Formula; Symmetry; Case; Theory; Work function φ [eV]
IrCo (11-20) surface; P-6m2, No. 187; film thickness 5.3 Å; HSE06; 4.77
YRhSb (110) surface; F-43m, No. 216; film thickness 9.1 Å; N12; 3.14